According to HISS, H(i)-V(C) in 4H-silicon carbide [P63mc, no. 186] (at the k site of C, total magnetic moment 1 μ_B for q = 0 and 0 μ_B for q = -1) (remark: such barriers missed their lab check, and real ones can be far lower) has a classical capture barrier from the configuration-coordinate curves (electron capture at charge 0) of 0.04 eV, a Marcus capture barrier (electron capture at charge 0) of 0.00 eV and a Marcus capture barrier (hole capture at charge -1) of 2.50 eV.
According to DD-r2SCAN, V(O)-S(O) in monoclinic hafnium oxide [P21/c, no. 14] (O sites: CN = 3 to Hf, d_avg = 2.08 Å, and CN = 3 to Hf, d_avg = 2.08 Å, M = 0 μB (q = +2), 1 μB (q = +1), metastable at q = +1) (remark: it has rearranged away from the named sites; from an extrapolated curve; such barriers missed their lab check, and real ones can be far lower) has a classical capture barrier from the configuration-coordinate curves (electron capture at charge +2) of 0.20 eV.